Q: What does transition-state theory on optB88-vdW//r2SCAN+rVV10 give for the reaction HfCp(NMe2)3 → Hf(C5H5)(NMe2)2* + NMe2* (HfCp(NMe2)3 = (cyclopentadienyl)tris(dimethylamido)hafnium) at a full inhibitor layer of ethanol (bound by EtOH → C2H5O* + ½ H2; 4.7 per nm²), less one molecule per cell, on bare Cu(111) (1.48 nm² cell, gas at 10 Pa) (remark: not checked against measurements; an unconfirmed saddle; includes a rearrangement of the surface; the inhibitors move aside, over an unknown barrier; with estimated vibrations)?
A: The log10 of the rate constant of the reaction from the adsorbed state in s⁻¹ (250 °C) is 6.4.

Q: What does r2SCAN-D4//ωB97X-D3(BJ) give for gaseous ZnMe2(SMe2) (name: (dimethyl sulfide)dimethylzinc) (remark: not checked against measurements; the ion is at best metastable; a dipole-bound anion wouldn't show in this basis)?
A: The adiabatic electron affinity (the anion is in loosely held pieces) is 0.20 eV.

Task: estimate the r2SCAN+rVV10//rev-vdW-DF2 result for the elementary step RuO(CH<sub>2</sub>CHCHCH<sub>2</sub>)* + * → RuO* + CH<sub>2</sub>CHCHCH<sub>2</sub>* on Ru(0001) (remark: this method puts whole depositions too far uphill).
Answer: reaction energy (each species adsorbed separately) 0.14 eV

Q: What does HSE give for an interstitial H<sub>2</sub> molecule in a-InGaZnO of composition In:Ga:Zn = 3:2:1 (remark: a learned potential made the glass; not checked against measurements)?
A: The standard deviation over sites beside voids of the lowest single-hop barrier (charge 0, from H2 to one H on metal and a hydroxyl) is 0.16 eV and the standard deviation over sites beside voids of the lowest single-hop barrier (charge 0, H2 moves to another place) is 0.44 eV.